Calculated properties

BEEF-vdW gives RhCuAl2 (space group P4/mmm) a mean atomic volume of 13.6 Å^3/atom.

DFT-r2SCAN gives CdHg3PbSe5 (space group Imm2) a mean atomic volume of 31.4 Å^3/atom.

MACE-MPA-0 (machine-learned potential) gives K2BaIrO4 (space group I-4m2) (-2% (001) biaxial strain) a mean atomic volume of 17.8 Å^3/atom.

PET-OMAD-S (machine-learned potential) gives ordered TaZr0.5Ti0.5Si2 (space group Pm) a mean atomic volume of 15.4 Å^3/atom.

DFT (LDA) predicts that Mg4IrPtIn2 (space group P-6m2) has a mean atomic volume of 18.7 Å^3/atom.

optPBE-vdW predicts that Ga4NP2As (space group P3m1) has a mean atomic volume of 19.4 Å^3/atom.

N12 gives ZnInPTe (space group R3m) a mean atomic volume of 26.5 Å^3/atom.

DFT-r2SCAN gives FeTi2Si2 (space group P4/mbm) (remark: doubtful) a mean atomic volume of 14.0 Å^3/atom.